{"formula": "oxygen vacancy near the interface between a HfO2/SiO2 stack and Si0.75Ge0.25(001) strained to the silicon lattice", "case": "0.3 Å into the Si0.75Ge0.25 from interface 1, the upper (001) face of Si0.75Ge0.25 against SiO2, total charge 0, reaction: Si-Si + HF → Si-F + H-Si", "xc": "r2SCAN+rVV10", "remark": "one path at one site in one model; not checked against measurements", "ΔE‡ (forward) [eV]": 1.17, "E_a,rev [eV]": 1.67, "reaction energy (negative = exothermic) [eV]": -0.51}
{"formula": "near-interface Ge dangling bond with two Si and one Ge back-bonds at SiO2 on strain-relaxed Si0.75Ge0.25(001)", "case": "1.4 Å into the Si0.75Ge0.25 from interface 1, total charge 0, reaction: Ge• + H2 → Ge-H + H", "xc": "r2SCAN+rVV10", "remark": "one path at one site in one model; the released atom ends up bonded, not free; the reactants have a lower arrangement; the same calculation in HSE06 missed its lab check", "ΔE‡ (forward) [eV]": 1.25, "reaction energy (negative = exothermic) [eV]": 0.39}
{"formula": "threefold-coordinated Si atom with one dangling bond and three O neighbours, near the interface between SiO2 and Si(001)", "case": "3.1 Å into the amorphous SiO2 from interface 1, total charge 0, reaction: Si• + H2 → Si-H + H", "xc": "r2SCAN+rVV10", "remark": "one path at one site in one model; an end point may not be fully relaxed; the same calculation in HSE06 missed its lab check", "ΔE‡ (forward) [eV]": 0.46}
{"formula": "•N=Si2 center near the interface of Si3N4 on Si(001)", "case": "0.1 Å into the amorphous Si3N4 from interface 1, total charge 0, reaction: N-H → bare N + H in a nearby bond", "xc": "r2SCAN", "remark": "one path at one site in one model; not checked against measurements", "ΔE‡ (forward) [eV]": 2.32, "E_a,rev [eV]": 0.74, "reaction energy (negative = exothermic) [eV]": 1.58}
{"formula": "regular Ge-O bond near the interface of GeO2 on Ge(001)", "case": "1.4 Å into the amorphous GeO2 from interface 1, total charge 0, reaction: Ge-O + HF → Ge-F + H-O", "xc": "r2SCAN+rVV10", "remark": "one path at one site in one model; may include a change elsewhere in the stack; the bonds that change differ from those named; more than one step, with one saddle converged; the reactants have a lower arrangement; not checked against measurements", "ΔE‡ (forward) [eV]": 0.44}
{"formula": "Si dangling bond bonded to two C atoms and one N atom near the interface between nitrided SiO2 and 4H-SiC(11-20)", "case": "0.6 Å into the 4H-SiC from interface 1, total charge 0, reaction: Si-H + H2O → Si-OH + H2", "xc": "HSE06", "remark": "one path at one site in one model; not checked against measurements", "ΔE‡ (forward) [eV]": 1.10, "E_a,rev [eV]": 1.45, "reaction energy (negative = exothermic) [eV]": -0.35}
{"formula": "O vacancy near the interface of HfO2/SiO2 on the Si(110) substrate", "case": "1.2 Å into the amorphous SiO2 from interface 1, the upper (110) face of Si against SiO2, total charge 0, reaction: Si-Si + H2 → Si-H + H-Si", "xc": "r2SCAN", "remark": "one path at one site in one model; not checked against measurements", "ΔE‡ (forward) [eV]": 1.33, "E_a,rev [eV]": 2.58, "reaction energy (negative = exothermic) [eV]": -1.24}
{"formula": "dangling bond on an N atom bonded to two Si, near Si3N4/polar-GaN interfaces", "case": "2.7 Å into the amorphous Si3N4 from interface 1, the Ga face, (0001), of GaN against Si3N4, total charge 0, reaction: N-H + H′2 → N-H′ + HH′", "xc": "HISS", "remark": "one path at one site in one model; the bonds that change differ from those named; an end point may not be fully relaxed; more than one step, with one saddle converged; the path dips below its start; not checked against measurements", "ΔE‡ (forward) [eV]": 0.40}